First-principles data

According to r2SCAN, a neutral titanium monovacancy in tetragonal TiNi9Sb2 in P4/mmm, tetragonal (48-atom cell, from the pure elements) has a defect formation enthalpy ΔHf of 3.43 eV.
According to PBEsol, neutral scandium on the gallium site in hexagonal ScGaO3 in P63/mmc, hexagonal (30-atom cell, from the pure elements) has a defect formation enthalpy ΔHf of -4.75 eV.
At the r2SCAN+D3(BJ) level, a neutral Cu-on-Sb antisite in CaCu2Sb2O4Se2 in I4/mmm (44-atom cell, from the pure elements) shows a defect formation enthalpy ΔHf of 3.09 eV.
According to PBEsol, neutral aluminum on the indium site in monoclinic InGaAl4Sb6 in Pm, monoclinic (48-atom cell, from the pure elements) has a defect formation enthalpy ΔHf of -0.17 eV.